SG4 gives WAlSe$_4$ [C2/m] a formation energy from the elements of -0.43 eV atom⁻¹.
PBEsol gives Cs_Rb in vacancy-ordered double perovskite Rb2PtCl6 [Fm-3m] (1 in every 8 substituted) a calculated widest band gap in the vicinity of the Fermi level of 1.813 eV and a calculated HOMO-LUMO energy gap ΔE$_{HL}$ of 1.813 eV.